Computed values

crystal & space group & case & method & remark & ionization potential (IP) [eV] \\
\hline
ZrBeSi(112̄0) & P6₃/mmc & 7.4 Å slab & HSE06 & doubtful: the k-points may have missed a band edge, or a crossing of bands & 4.51 \\
BAs & - & neutral V_As defect in a sheet, supercell of 32 atoms & PBEsol & - & 5.07 \\